Calculated properties

formula  space group  case  functional  remark  result
gas-phase dissociative electron attachment e⁻ + Ru(tBu-dad) → Ru⁻ + tBu-dad  -  tBu-dad: 1,4-di-tert-butyl-1,4-diazabutadiene  B2GP-PLYP-D3(BJ)//ωB97X-D3(BJ)  not checked against measurements; a ground state's spin is unsure; an atom's spin-orbit lowering may be too small  reaction threshold energy from thermochemistry at 0 K 1.65 eV
freestanding Hf<sub>0.5</sub>Zr<sub>0.5</sub>O<sub>2</sub> membrane with (011) faces and 8 cation layers, derived from the polar oIII polymorph (Pca2_1)  -  [001] polar axis, Hf and Zr on alternating atomic planes, coverage per 37 Å² of 1 NH<sub>2</sub>⁻ (positive face) and 1 H⁺ (negative face)  r²SCAN+rVV10  not checked against measurements; sensitive to the arrangement of H  vacuum level difference between the polar faces (positive minus negative) 0.93 eV
amorphous In-Ga-Zn-O (In:Ga:Zn = 5:1:3)  -  O atom (bonded to 4 In; 3.91 Å from the defect) at an O vacancy holding one H (charge +1; as H on metal; the missing O was bonded to 3 In and 1 Ga; nearest metals Ga at 1.8 Å, In at 2.2 Å, In at 2.3 Å, In at 2.3 Å and In at 3.4 Å)  LAK on r²SCAN geometries  such values missed their lab check; a learned potential made the glass  ¹⁷O NMR quadrupolar coupling parameter C_Q 2.54 MHz
CH<sub>2</sub>OH adsorbed on Ru(0001) in the presence of 1.3 preadsorbed ethylbenzene molecules per nm²  -  1.59 nm² cell, PhEt: ethylbenzene  optB88-vdW//rev-vdW-DF2  the same calculation in rev-vdW-DF2 missed its lab check on clean surfaces  E<sub>f</sub> [CH<sub>4</sub>(g)/H<sub>2</sub>O(g)/H<sub>2</sub>(g) reference] 0.88 eV
O vacancy with added NH near the a-HfO<sub>2</sub>/a-InGaZn<sub>4</sub>O<sub>7</sub> interface  -  0.6 angstroms inside the InGaZn<sub>4</sub>O<sub>7</sub> (amorphous) from interface 1  HSE06 hybrid DFT  one site in one model; the passivant doesn't stay bonded at the defect  net spin moment, q = +2 0.00 μ_B
hydroxylated monoclinic ZrO<sub>2</sub> (-111) surface with a bridging OH density of 4.5 nm⁻²  -  reaction O-H* + Ru(EtCp)(NC4H4) → O-Ru(NC4H4)* + EtCpH (Ru(EtCp)(NC4H4) = (ethylcyclopentadienyl)(pyrrolyl)ruthenium), slab cell with a surface area of 1.33 nm²  rev-vdW-DF2//r²SCAN+rVV10  not checked against measurements  reaction energy before product desorption, relative to the separated reactants 0.19 eV; E(separated products) − E(separated reactants) 1.68 eV; overall reaction energy, separated reactants to separated products (annealed surface) 1.12 eV; gaseous product desorption energy 1.49 eV
Hf<sub>0.25</sub>Zr<sub>0.75</sub>O<sub>2</sub> in the polar orthorhombic Pca2_1 phase  -  zero pressure, one Zr<sub>24</sub>Hf<sub>8</sub>O<sub>64</sub> SQS  r2SCAN meta-GGA  not checked against measurements  isotropic aggregate bulk modulus, (K<sub>V</sub> + K<sub>R</sub>)/2 210 GPa; shear modulus (Voigt–Reuss–Hill average) 110 GPa
MoSi2  I4/mmm  randomly placed P atoms on Si sites, 5.8 per 100 lattice sites, or 9% of the Si sites  DFT (PBEsol)  -  shortest P–P distance 2.64 Å; closest P···Mo contact 2.52 Å; closest P···Si contact 2.57 Å; shortest Mo–Mo distance 3.10 Å; closest Mo···Si contact 2.56 Å; shortest Si–Si distance 2.56 Å